First-principles data

With r2SCAN+rVV10, we obtain for the band of the O-H stretch of weakly hydrogen-bonded OH bonded to Si (one mode per cell) at the reacting site before the step O-H* + Ru(EtCp)(dmpd) → O-Ru(EtCp)* + Hdmpd (dmpd = 2,4-dimethylpentadienyl) on alpha-cristobalite SiO₂ (101) surface carrying 4.9 × 10¹⁴ single silanols/cm² (1.6 nm² cell) (remark: such values missed their lab check in r2SCAN+rVV10; rough for a hydrogen-bonded group) an anharmonic wavenumber (Morse estimate) of 3500 cm-1.
Calculations on the band of the antisymmetric N-H stretch of weakly hydrogen-bonded NH2 bonded to Si (4 modes per cell) at the reacting site before the step N-H* + SiMe3(NMe2) → N-SiMe2(NMe2)* + CH4 on β-Si₃N₄(0001) (NH₂: 6.0 nm⁻², NH: 6.0 nm⁻²) (1.5 nm² cell) with r2SCAN+rVV10 (remark: such values missed their lab check in r2SCAN+rVV10; rough for a hydrogen-bonded group) yield an anharmonic wavenumber (Morse estimate) of 3441 cm-1.